Within r²SCAN+rVV10, an isolated slab with 8 metal-atom layers built from bulk P21/c ZrO2 in the (011) orientation (4 H2O adsorbed on each surface per 38 Å² cell) (remark: not checked against measurements; some molecules are loosely bound and turn easily; sensitive to the arrangement of H; the k-mesh can miss a band edge) is found to have an ionization energy averaged over both surfaces of 5.38 eV, an electron affinity E_vac − EC (avg. of both sides) of 1.13 eV and a calculated band gap (counting any surface states) of 4.24 eV.
a free-standing (111) film of 8 cation layers cut from cubic (Fm-3m) HfO2 (bare, held to its symmetry) was studied in r²SCAN+rVV10 (remark: the same calculation in HSE06 missed its lab check; keeps its phase only while its symmetry is held; the k-mesh can miss a band edge), where its E_vac − E_VBM(bulk) averaged over both surfaces equals 7.20 eV.
Within r²SCAN+rVV10, an unsupported 12-cation-layer (001) slab cleaved from ferroelectric o-Hf0.5Zr0.5O2 (Pca21) (spontaneous polarization along c, Hf/Zr/Hf/Zr plane sequence, 1 OH⁻/26 Å² added to the + face, 1 H⁺/26 Å² to the − face) (remark: the same calculation in HSE06 missed its lab check; sensitive to the arrangement of H; the k-mesh can miss a band edge) is found to have an ionisation energy from the bulk band edge (polarisation's positive face) of 7.04 eV and an ionization energy from the bulk VBM at the negative polar surface of 6.42 eV.
I41/amd TiO2 (anatase) as a freestanding (101) slab 4 cation layers thick (zero adsorbate coverage) was studied in HSE06 on r²SCAN+rVV10 geometries (remark: this method missed its lab check; the k-mesh can miss a band edge), where its E_vac − E_VBM(bulk) averaged over both surfaces equals 8.48 eV.
an unsupported monoclinic θ-Al2O3(001) film (C2/m, 6 cation layers) (planes indexed in a 11.8 × 2.9 × 5.6 Å lattice, (2×1) surface mesh, loading of 1 NH3/34 Å² on each face) was studied in one-shot HSE06 on r²SCAN+rVV10 orbitals and geometries (remark: not checked against measurements; sensitive to the arrangement of H; the k-mesh can miss a band edge), where its ionization energy averaged over both surfaces equals 7.47 eV, its electron affinity E_vac − EC (avg. of both sides) equals 2.07 eV and its calculated band gap (counting any surface states) equals 5.39 eV.